Computed values

formula & symmetry & system & functional & remark & result \\
\hline
Pt2Ni5 & I4/mmm, tetragonal & (1 0 1) facet, 7.9 Å thick film & r²SCAN & - & work function Φ 4.62 eV \\
Sc2Sb2S3Te3 & Pm, monoclinic & - & HSE06+D3 & - & computed bandgap energy 0.57 eV \\
tetragonal AISe & - & (1 1 0) facet, 6.4 Å thick film & HSE06 & - & ionization potential 6.28 eV \\
HfPd4In3 & I4/mmm, tetragonal & neutral palladium-on-hafnium antisite (Pd_{Hf}), 32-atom host supercell & OFR2 & - & density of states within about 0.4 eV of the Fermi energy 0.360 states/eV per atom \\
Ti2WMoC3 & P1, triclinic & scandium substitutional on titanium (Sc_{Ti}) (site 2 of 2), 1 of 8 replaced & r2SCAN+rVV10 & doubtful: it includes the strain energy of another functional's geometry & ΔE_sub 0.61 eV \\
GaAlCl4 & P21/c & S substituting for Cl (site 2 of 4), 1 in 16 & rVV10 & - & total magnetic moment per cell 1 μB \\
GeSi8C & Cm, monoclinic & - & r²SCAN & - & lattice parameter a 19.36 Å; b 3.697 Å; lattice parameter c 5.233 Å \\
Cd3STe2 & P3m1, trigonal & (11-20) facet, 6.6 Å thick film & HISS & - & electron affinity 3.57 eV \\
Mg2Cd2S3Se & Cm, monoclinic & - & PET-OMat-S (machine-learned potential) & - & average volume per atom 25.5 Å^3/atom \\
Mg4AgGa5 & P4/mmm & (101) surface, 8.9 Å film & r²SCAN & - & mean NN distance 2.744 Å; geometric slab thickness excluding atomic radii 8.091 Å; shortest nearest-neighbor distance 2.592 Å \\
Zr2NiZn3 & P6_3/mmc, hexagonal & (10-10) facet, 4.4 Å thick film & r²SCAN & - & mean NN distance 2.633 Å; geometric slab thickness excluding atomic radii 2.955 Å; shortest nearest-neighbor distance 2.541 Å \\
Cu2In2SiS6 & Cc, monoclinic & neutral indium vacancy (V_{In}) (site 1 of 2), 44-atom supercell, referenced to the pure elements & SevenNet-l3i5 (machine-learned potential) & - & E_f 2.55 eV \\
strontium thioaluminate & Cccm, orthorhombic & - & vdW-DF2 & - & formation enthalpy -1.90 eV/atom \\
ScPdAu4 & - & (010) film, about 9 Å thick (on the ordered crystal's own axes), with Zn for the outermost Au & r²SCAN & - & work function Φ 4.33 eV \\
BaOsF6 & R-3, rhombohedral & - & r2SCAN+D3(BJ)-ATM & - & magnetic moment per atom 0.25 μ_B/atom \\
NbNiAl2 & P4/mmm & (110) surface, 4.0 Å film & r²SCAN & - & surface formation energy 1.88 J m⁻² \\
RhPt8 & I4/mmm, tetragonal & - & BEEF-vdW & - & density of states within about 0.4 eV of the Fermi energy 1.688 states/eV per atom \\
Au2AgZn4 & R-3m, rhombohedral & (0001) facet, 6.9 Å thick film & GGA-PBEsol & - & density of states within about 0.2 eV of the Fermi energy 0.331 states/eV per atom \\
Pb2CdSe3 & P-3m1, trigonal & - & HSE06 & - & lattice parameter a 4.252 Å; lattice parameter c 10.39 Å \\
In4Al3As2Sb5 & Cm, monoclinic & cadmium substitutional on aluminum (Cd_{Al}) (next to 4 Sb), 1 of 9 replaced & GGA-PBEsol & - & ΔE_sub 0.60 eV \\
LaGa3 & C2/m, monoclinic & (0 0 1) facet, 20.8 Å thick film & r2SCAN+D4 & - & density of states within about 0.2 eV of the Fermi energy 0.270 states/eV per atom \\
ZrTiTe4 & P2/m & Ni substituting for Ti, 1 in 4 & MS-B86bl & doubtful: it includes the strain energy of another functional's geometry & ΔE_sub 2.43 eV \\
Sr6NbO8 & I4/mmm, tetragonal & chlorine substitutional on oxygen (Cl_{O}) (6-fold site), 1 of 16 replaced & PBEsol+DMFT & - & long-time d-shell moment in the paramagnet (maximum over sites) 1.118 μB; instantaneous d-shell moment (maximum over sites) 1.671 μB \\
InGaB2As4 & P1, triclinic & (0 1 0) facet, 5.5 Å thick film & GGA-PBEsol & - & work function Φ 5.13 eV \\